{"formula": "Al", "sg": "Fm-3m", "case": "(001) surface, 4.0 Å film", "xc": "EAM (force field)", "surface energy γ [J/m^2]": 1.0, "experiment": "Al (Fm-3m): mean surface energy = 1.14 J/m² (in ultra high vacuum or helium)"}